At the r²SCAN level, monoclinic Na2CeO3 (sodium cerium oxide) [C2/c, no. 15] shows a shear modulus of 37 GPa and an E-modulus of 94 GPa.
According to r²SCAN, cubic Ti7WCo16Ge8 (titanium tungsten cobalt germanide) [Fm-3m, no. 225] has a shear modulus of 99 GPa and an E-modulus of 255 GPa.
At the r²SCAN level, Gd2GeB2O8 [Pbcn] shows a shear modulus of 77 GPa and an E-modulus of 197 GPa.
At the r²SCAN+rVV10 level, orthorhombic Ra-Ca-Pt compound RaCa2Pt [Cmcm, no. 63] shows a shear modulus of 12 GPa and an E-modulus of 30 GPa.
According to r²SCAN+rVV10, In32BP31 [P-43m] has a shear modulus of 27 GPa and an E-modulus of 71 GPa.
According to r²SCAN+rVV10, monoclinic ZrGeTe3 [C2/m, no. 12] has a shear modulus of 13 GPa and an E-modulus of 33 GPa.
At the LDA level, cubic Nb3Te (niobium telluride) [Pm-3n, no. 223] shows a shear modulus of 97 GPa and an E-modulus of 249 GPa.
At the r²SCAN level, hexagonal ZrFe3Ge2 (zirconium iron germanide) [P6/mmm, no. 191] shows a shear modulus of 87 GPa and an E-modulus of 219 GPa.
At the r²SCAN level, tetragonal Mg-Pd-Ag compound Mg2PdAg [P4/mmm, no. 123] shows a shear modulus of 31 GPa and an E-modulus of 84 GPa.
According to LDA, CrSi2-type TaGe2 has a shear modulus of 121 GPa and an E-modulus of 295 GPa.
According to r²SCAN, tetragonal Sc-Mg-Ru compound Sc3MgRu2 [P4/mmm, no. 123] has a shear modulus of 44 GPa and an E-modulus of 113 GPa.
At the r²SCAN level, tetragonal Sr-Mg-Zn compound SrMg8Zn4 [I4/mmm, no. 139] shows a shear modulus of 32 GPa and an E-modulus of 77 GPa.
At the r²SCAN level, rhombohedral Pt9Ag17As (platinum silver arsenide) [R3m, no. 160] shows a shear modulus of 40 GPa and an E-modulus of 109 GPa.
At the r²SCAN+rVV10 level, tetragonal La4Bi2Te (lanthanum bismuth telluride) [P4/mmm, no. 123] shows a shear modulus of 24 GPa and an E-modulus of 63 GPa.
At the r²SCAN level, orthorhombic Ca3Bi2O (calcium bismuth oxide) [Pbam, no. 55] shows a shear modulus of 17 GPa and an E-modulus of 44 GPa.
According to r²SCAN, rhombohedral AuMo6Se8 (gold molybdenum selenide) [R-3, no. 148] has a shear modulus of 16 GPa and an E-modulus of 44 GPa.
At the r²SCAN level, thoreaulite (SnTa2O6) shows a shear modulus of 71 GPa and an E-modulus of 180 GPa.
According to r²SCAN+rVV10, orthorhombic La3CuSi2 (lanthanum copper silicide) [Pnma, no. 62] has a shear modulus of 34 GPa and an E-modulus of 84 GPa.
At the r²SCAN+rVV10 level, triclinic KH2PO4 [P-1, no. 2] shows a shear modulus of 16 GPa and an E-modulus of 42 GPa.
At the r²SCAN level, Cu2NiO3 [Pmmn] shows a shear modulus of 60 GPa and an E-modulus of 155 GPa.
According to r²SCAN, rhombohedral Mg3Pd4Sb (magnesium palladium antimonide) [R-3m, no. 166] has a shear modulus of 39 GPa and an E-modulus of 106 GPa.
According to r²SCAN+U+rVV10, triclinic Bi3Ni4ScO12 (bismuth nickel scandium oxide) [P1, no. 1] has a shear modulus of 70 GPa and an E-modulus of 181 GPa.
According to r²SCAN, tetragonal Zr-V-Sn compound ZrVSn [I4/mmm, no. 139] has a shear modulus of 58 GPa and an E-modulus of 147 GPa.
According to r²SCAN, tetragonal Ta-Nb-Au compound Ta2NbAu2 [I4/mmm, no. 139] has a shear modulus of 71 GPa and an E-modulus of 190 GPa.